First-principles data

According to HSE06 hybrid DFT, the V_Si–V_O complex in alpha-quartz SiO2 (in its lowest form at each charge) (remark: the supercell may bias an open shell's anisotropy; depends on the cell's size; a charge isn't stable at this strain; not checked against measurements) has an E_form(ε_biax = -2%) − E_form(ε_biax = 0), (001) plane, q = -1, E_F = E_V of 72 meV.